Calculated properties

Within HSE06 at r2SCAN's lattice, a complex of Mg at the Si position and H at an interstitial site in 4H-SiC (4H polytype, charge -1, Cs symmetry, local vibrational mode: the 3rd highest of 3, a bend or wag of H across its bond to C, in a phonon gap) (remark: its lab check passed, but had no case like this) is found to have a harmonic frequency ω of 704 cm-1. the polar dissociation of an isolated GaH3(CO) molecule to GaH2(CO)⁺ and H⁻ by electron impact was studied in B2GP-PLYP-D3(BJ)//ωB97X-D3(BJ) (remark: not checked against measurements), where its reaction threshold energy from thermochemistry at 0 K equals 9.34 eV. the reaction Ru(acac)* + H* → Ru* + Hacac* on Ru(10-15) (Hacac: acetylacetone (enol), acac: acetylacetonate) was studied in harmonic transition-state theory on RPBE//rev-vdW-DF2 (remark: the saddle is only one stage's, and another may be higher; DFT didn't follow the whole path), where its base-10 logarithm of the per-site forward rate constant in s⁻¹ at 200 °C and unit coverages equals -5.6, its base-10 logarithm of the per-site forward rate constant in s⁻¹ at 300 °C and unit coverages equals -2.3, its base-10 logarithm of the per-site forward rate constant in s⁻¹ at 400 °C and unit coverages equals 0.1 and its base-10 logarithm of the per-site reverse rate constant in s⁻¹ at 300 °C and unit coverages equals 2.7. The reaction HfCp2Me2 → Hf(C5H5)2Me* + Me* (HfCp2Me2 = bis(cyclopentadienyl)dimethylhafnium) on amorphous Ta2O5 with 4.7 OH per nm² (1.27 nm² cell) was studied in r2SCAN+rVV10 (remark: not checked against measurements; one patch of a glass that a learned potential made; the slab has a lower form), where its reaction energy before product desorption, relative to the separated reactants equals -1.55 eV. An O atom (bonded to 1 In, 1 Ga and 2 Zn; 2.26 Å from the defect) at an O vacancy (charge 0; the missing O was bonded to 1 Ga and 3 Zn; nearest metals Zn at 2.1 Å, Zn at 2.1 Å, Zn at 2.5 Å, Ga at 2.6 Å and Ga at 3.1 Å) in In-Ga-Zn oxide (amorphous, 1:3:6 metal atomic ratio) was studied in HSE06 on r2SCAN geometries (remark: such values missed their lab check; a learned potential made the glass; the sign means little, as η is near 1), where its ¹⁷O quadrupole coupling C_Q (eQV_zz/h) equals 0.59 MHz. Within PBEsol, an isolated W adatom on Ir(100) (remark: the same calculation in r2SCAN+rVV10 missed its lab check on barriers) is found to have a lowest hopping diffusion barrier of 1.690 eV and an activation energy for adatom exchange with a surface atom of 1.100 eV. CH3 on F-precovered Mo(110) (10.7 F/nm²) (surface cell area 1.12 nm²) was studied in rev-vdW-DF2 (remark: the layer has a lower arrangement that the search missed), where its d(C_ads–Mo_surf), shortest equals 2.32 Å and its length of the C–H bond in the adsorbed state equals 1.11 Å. Within PBEsol, Mo at the Ta position in θ-TaN (remark: not checked against measurements) is found to have a trace of the relaxation volume tensor of -1.7 Å³, a biaxial strain coefficient of the formation energy, (001) plane, tensile strain positive of 47 meV/% and a ∂E_form/∂ε for [100] uniaxial loading with free lateral relaxation, tensile strain positive of 17 meV/%. Ba2BiSb2 (space group Immm, no. 71) (r²SCAN geometry, a < b < c setting) was studied in LAK (remark: without dispersion, so weakly bound layers or chains may lie too far apart), where its average Fermi velocity equals 7.69 ×10⁵ m/s. the hydrolytic cleavage of the Si-C bond in aqueous Si(CH3)3-CH3 (a cluster representing a low-k OSG dielectric) (3 further explicit waters, in pure water, dissociative path) was studied in ωB97M-V/C-PCM//B3LYP-D4 (remark: this method missed its lab check; the change with temperature is unreliable), where its log10 of the Eyring rate constant per bond (s⁻¹) in pure water at 80 °C equals -22.4 and its log10 of the Eyring rate constant per bond (s⁻¹) in pure water at 160 °C equals -17.1. Within rev-vdW-DF2, a single F-for-Si substitution 4.4 Å under the mixed Co–Si termination of CoSi(100) is found to have a F height above the topmost atoms of the clean surface of -4.43 Å, a displacement Δr of F from its nominal lattice site of 0.32 Å, a shortest d(F–Co) of 2.09 Å, an AIM atomic charge q_F of -0.71 e and a largest atomic displacement in the host lattice of 0.08 Å. Within r2SCAN, a complex of C at the O position and Cl at the O position in monoclinic Ga2O3 (defect charge +1, O site with CN = 3, host d(O–Ga) = 1.84–1.94 Å) (remark: such values missed their lab check) is found to have an O 1s XPS binding energy shift from the pristine host (initial-state approximation, one atom 3.7 Å away from the defect center) of 0.20 eV, an O 1s XPS binding energy shift from the pristine host (initial-state approximation, one atom 3.9 Å away from the defect center) of 0.12 eV, an O 1s XPS binding energy shift from the pristine host (initial-state approximation, one atom 4.0 Å away from the defect center) of 0.22 eV, an oxygen 1s initial-state core-level shift (CLS) in binding energy with respect to the pristine crystal, for the one atom with the lower value among 2 inequivalent types 4.5 Å from the center of the defect of 0.10 eV and an initial-state O 1s core-level binding energy shift relative to the pristine crystal for an atom 4.5 Å from the defect center (higher value of 2 inequivalent site types at that distance) of 0.19 eV. the S–Co pair (neutral atoms, isolated) (lowest-lying state found, measured from the free-atom dissociation limit) was studied in scalar-relativistic CCSD(T) (remark: not checked against measurements), where its pair interaction energy at an interatomic distance of 1.2 Å equals 20.27 eV, its pair interaction energy at an interatomic distance of 1.3 Å equals 11.74 eV, its pair interaction energy at an interatomic distance of 1.4 Å equals 5.912 eV, its pair interaction energy at an interatomic distance of 1.5 Å equals 2.008 eV and its pair interaction energy at an interatomic distance of 1.6 Å equals -0.462 eV. Within rev-vdW-DF2//r2SCAN+rVV10, the etch step (*Si)2(*SiI)SiI + HI(g) → (*Si)2SiI2 + *SiHI (HI breaking the Si-Si dimer bond) on Si(100)-(2×1), with one I on each dimer atom (1.18 nm² cell) (remark: not checked against measurements; includes the strain of a crowded layer) is found to have an adsorption energy before reaction (negative if bound) of -0.21 eV and a reaction energy referenced to the separated reactants of 1.39 eV. the reaction Al(CH3CH(CH2)CH3)2(CH2CHCH2)* → Al(CH3CH(CH2)CH3)(CH2CHCH2)* + CH3CH(CH2)CH3* on Al/Rh-terminated RhAl(110) was studied in harmonic transition-state theory on optB88-vdW//rev-vdW-DF2 (remark: the same calculation in rev-vdW-DF2 missed its lab check on barriers; a bond is so stretched that an adsorbate may be little more than its pieces; no saddle was found on the path), where its log10 kf(200 °C) in s⁻¹ equals 11.2, its log10 kf(300 °C) in s⁻¹ equals 11.6 and its log10 kf(400 °C) in s⁻¹ equals 12.0. Within PBEsol, CaTl3 (space group Pm-3m, no. 221) is found to have a unit cell dimension a of 4.765 Å. Experiment gives it a = 4.794 Å (cubic). atomic Ti adsorbed on Si-terminated TiSi(210) (axes b < c < a) was studied in rev-vdW-DF2, where its net adsorbate charge (Bader partitioning of the electron density) equals 0.67 e, its ΔΦ upon adsorption (1 adsorbate per 0.97 nm²) equals -0.70 eV and its largest harmonic frequency of the adsorbed species equals 241 cm-1. Within HSE06 on r2SCAN geometries, an In atom (neighbours O at 2.14, 2.15, 2.18, 2.22 and 2.48 Å; nearest metal Zn at 2.90 Å; 5.97 Å from the defect) at an O vacancy holding one H (charge 0; as H on metal; the missing O was bonded to 3 In and 1 Zn; nearest metals Zn at 1.6 Å, In at 2.1 Å, In at 2.2 Å, In at 3.6 Å and In at 3.6 Å) in In-Ga-Zn oxide (amorphous, 4:1:1 metal atomic ratio) (remark: a learned potential made the glass; this form is never the stable one in HSE06) is found to have an integrated s spin density within the atom's PAW sphere of 0.019 electrons, a p-orbital spin population in the atom's PAW sphere of 0.022 electrons and a net spin of d character in the atom's projector augmented-wave sphere of 0.012 electrons. Within ωB97X-D3(BJ), the product complex of the gas-phase protolysis MoF6 + (CH3)2NNH2 → Mo(CH3N(CH3)NH)F5 + HF (in the singlet electronic state) is found to have an entropy relative to the separated reactants at 298 K and 1 bar of -155.6 J/(mol K) and a sum of Hirshfeld charges on the atoms of the first reactant of -0.41 e. Within LAK on r2SCAN geometries, an In atom (neighbours O at 2.04, 2.11, 2.13, 2.27 and 2.35 Å; nearest metal Zn at 2.83 Å; 4.79 Å from the defect) at an O vacancy (charge +1; the missing O was bonded to 2 Ga and 2 Zn; nearest metals Ga at 1.7 Å, Zn at 2.1 Å, Zn at 2.3 Å, Ga at 2.6 Å and Zn at 3.5 Å) in InGaZnO4 (amorphous, low density, 5.24 g/cm³) (remark: not checked against measurements; a learned potential made the glass; the structure isn't a minimum in HSE06; the isotropic part lacks core polarization; this form is never the stable one in HSE06) is found to have an a_iso(¹¹⁵In) of 83.8 MHz, a smallest-magnitude principal value of the ¹¹⁵In hyperfine tensor of 82.1 MHz, a ¹¹⁵In hyperfine coupling tensor principal component (intermediate in magnitude) of 82.3 MHz and a largest-magnitude eigenvalue of the In-115 hyperfine matrix of 86.9 MHz. the aqueous equilibrium [Sc(NH3)(H2O)7]³⁺ ⇌ [Sc(NH3)(OH)(H2O)4]²⁺ + 2 H2O + H⁺ was studied in PBE0-D3(BJ)/SMD//B3LYP-D4 with no outer waters and a literature proton hydration energy (remark: the same calculation in ωB97M-V/SMD missed its lab check; the method's mean absolute error on like measurements is 4.1 log units), where its acid dissociation exponent at 25 °C equals -3.4. Within r2SCAN+rVV10, a free-standing (101)-cut membrane of rutile-structured TiO2 (P42/mnm) comprising 6 cationic layers (without adsorbed species) (remark: not checked against measurements; these methods wrongly put other TiO2 phases below rutile) is found to have an energy relative to bulk rutile (P42/mnm) of 380.2 meV per cation. Within transition-state theory on HSE06-D3(BJ)//r2SCAN+rVV10, the reaction Hf(NMe2)4 → Hf(NMe2)3* + NMe2* (Hf(NMe2)4 = tetrakis(dimethylamido)hafnium) at a full inhibitor layer of butanethiol (bound by BuSH + OH* → C4H9S* + H2O; 4.1 per nm²), less one molecule per cell, on amorphous MoO3 with 4.1 OH per nm² (a model of molybdenum's native oxide) (1.46 nm² cell, gas at 10 Pa) (remark: not checked against measurements; from a constrained structure, not a true saddle; in the adsorbed product the ligand only bridges to the surface; one patch of a glass that a learned potential made; the product can fall back, so it assumes a further step that takes 1 s; with estimated vibrations) is found to have a lg(r_net / s⁻¹) per site, competing pathways excluded, T = 150 °C of -12.2, a lg(r_net / s⁻¹) per site, competing pathways excluded, T = 250 °C of -13.0 and a lg(r_net / s⁻¹) per site, competing pathways excluded, T = 350 °C of -13.5. Within BEEF-vdW on rescaled rev-vdW-DF2 geometries, Sb in place of one Al atom in the top plane of the Al/Co-terminated CoAl(110) surface (remark: the same calculation in rev-vdW-DF2 missed its lab check on pure metals) is found to have a ΔE_sub (Sb from SbH3(g) − 3/2 H2(g), Al to Al(s)) of -1.63 eV and an energy of the impurity at this site relative to the same kind of site 4.1 Å deep (negative means more stable here) of -2.44 eV. Within harmonic transition-state theory on RPBE//rev-vdW-DF2, CH3CCH* → CH2CCH* + H* on Cu(111) is found to have a log10 kf(200 °C) in s⁻¹ of -2.5, a log10 kf(300 °C) in s⁻¹ of 0.2, a log10 kf(400 °C) in s⁻¹ of 2.1, a base-10 logarithm of the per-site reverse rate constant in s⁻¹ at 300 °C and unit coverages of 7.0 and a base-10 logarithm of the reactive sticking coefficient at 300 °C of -12.9. Ba-substituted polar orthorhombic ZrO2 with Ba on 3.12% of cation sites and 1.56% of the O sites vacant to compensate it (uniform cation-plane-crossing switching path through Pbcm (oxygen crosses), (001) film, ε_biax = +2%, one quasirandom Zr31BaO63 cell) was studied in r2SCAN (remark: the same calculation in r2SCAN+rVV10 missed its lab check; real films switch at far lower fields), where its forward-switching intrinsic Ec, from the steepest gradient of the energy–polarization path equals 15.1 MV/cm and its backward-switching intrinsic Ec, from the steepest gradient of the energy–polarization path equals 14.9 MV/cm. the gas-phase DEA channel V(OH)2 + e⁻ → V(OH)⁻ + OH was studied in CCSD(T)//ωB97X-D3(BJ) (remark: not checked against measurements), where its reaction threshold energy from thermochemistry at 0 K equals 4.56 eV. Within PBE0-D3(BJ)//ωB97X-D3(BJ), the polar dissociation of an isolated VOCl molecule to VO⁺ and Cl⁻ by electron impact (remark: not checked against measurements) is found to have a reaction threshold energy from thermochemistry at 0 K of 8.23 eV. polar orthorhombic (Pca21) ZrO2 with Si on 3.12% of the cation sites and uncompensated vacancies on 1.56% of the O sites (stress-free, one quasi-random Zr31SiO63 cell) was studied in HSE06 (remark: not checked against measurements), where its isotropic aggregate bulk modulus, (KV + KR)/2 equals 194 GPa and its VRH shear modulus equals 99 GPa. the aq. reaction producing H2O + InCl2(OAsH2)(H2O) from H2O2 + InCl2(AsH2)(H2O) (undissociated solutes at 1 mol L⁻¹ in pure water, no explicit solvent molecules) was studied in PBE0-D3(BJ)/SMD//B3LYP-D4 (remark: checked against only a few measurements), where its reaction Gibbs energy ΔrG at 25 °C equals -241.0 kJ mol⁻¹. Within PBEsol (partly with r2SCAN force constants) + T-matrix and Boltzmann transport, As on O's site in MgO (space group Fm-3m) (charge -1, no free-carrier scattering, 1e20 defects/cm³) (remark: the same calculation in r2SCAN missed its lab check on dopants that give free carriers) is found to have a κ_lat at room temperature with the defects modeled as pure mass disorder of 45.2 W/m-K. Within r2SCAN, Ta-site W in amorphous Ir45Ta55 (averaged over sites) (remark: not checked against measurements; a learned potential made the glass; only 2 sites gave a value; sites were chosen for an easy hop of the host's atom) is found to have an Eb(solute–V_Ta), neighbouring pair, positive for attraction of -0.56 eV and an Em (hop into adjacent Ta vacancy) of 1.06 eV.